{"formula": "GdFeO3", "sg": "Pnma", "xc": "a symmetry test for piezoelectricity", "maximum energy harvesting figure of merit e31,f²/ε [GPa]": 0.0, "hydrostatic piezoelectric coefficient dh [pC/N]": 0.0, "maximum shear-mode piezoelectric charge coefficient [pC/N]": 0.0, "highest piezoelectric coupling k² for thickness-shear vibration [%]": 0.0}
{"formula": "alpha-MnS", "xc": "a symmetry test for piezoelectricity", "maximum energy harvesting figure of merit e31,f²/ε [GPa]": 0.0, "hydrostatic piezoelectric coefficient dh [pC/N]": 0.0, "maximum shear-mode piezoelectric charge coefficient [pC/N]": 0.0, "highest piezoelectric coupling k² for thickness-shear vibration [%]": 0.0}